Computed values

The reaction Si-O + H2S → Si-SH + H-O of one molecule with one Si-O bond in amorphous phase of SiO2 (for one 1.64 Å Si–O bond chosen for its low-energy transition state, attacked Si coordinated by 4 O, leaving O by 2 Si, Si–O–Si angle 128°) was studied in r²SCAN+rVV10 (remark: a learned potential made the glass), where its zero-point contribution to the precursor-state energy (referenced to the gas-phase molecule and pristine glass) equals 0.08 eV, its zero-point energy (ZPE) contribution to the transition state energy, referenced to the isolated molecule and the empty glass equals 0.00 eV and its ΔZPE of reaction (vs. free molecule + bare glass) equals 0.14 eV.